Calculated properties

formula	symmetry	case	theory	remark	result
anatase titania	I4$_{1}$/amd	vanadium incorporated on the titanium sublattice, charge 0, spin 1/2, about Cs symmetry, nucleus: O with 1 V at 1.87 Å and 2 Ti at 1.97 to 1.98 Å, 1.87 Å from the atom with the most spin	HSE	-	p contribution to the site's PAW-sphere spin magnetisation -0.012 electrons
Mo_Ti defect at a depth of 4.5 Å in Si-terminated C49-TiSi$_{2}$(021)	-	a<c<b cell choice	r2SCAN+rVV10 on rescaled rev-vdW-DF2 geometries	the same calculation in rev-vdW-DF2 missed its lab check on pure metals; the real surface would probably be partly covered by its own adatoms	E$_{sub}$ (Mo replacing Ti, solid Mo and Ti as references) 1.07 eV
amorphous mixed oxide of indium, gallium and zinc in the atomic proportions 1:3:2	-	O atom (bonded to 2 Ga and 1 Zn at 1.83 to 1.93 Å), quenched, defect-free, sample ID 6	r²SCAN	such values missed their lab check; a learned potential made the glass	electric quadrupole coupling constant C_Q of the O-17 nucleus 5.37 MHz; electric field gradient asymmetry parameter 0.55
amorphous mixed oxide of indium, gallium and zinc in the atomic proportions 1:2:1	-	O atom (bonded to 1 In, 2 Ga and 1 Zn; to 1 In, 1 Ga and 1 Zn without the defect; 3.33 Å from the defect) at interstitial H (charge -1; as a hydroxyl; nearest metals Ga at 2.3 Å, Ga at 2.3 Å, Zn at 2.8 Å, Zn at 3.0 Å and In at 3.0 Å)	LAK on r2SCAN geometries	such values missed their lab check; a learned potential made the glass; metals trap two of the electrons, and in HSE06 such forms are almost never as stable as charge +1; includes a lasting rearrangement of the glass	electric quadrupole coupling constant C_Q of the O-17 nucleus 1.31 MHz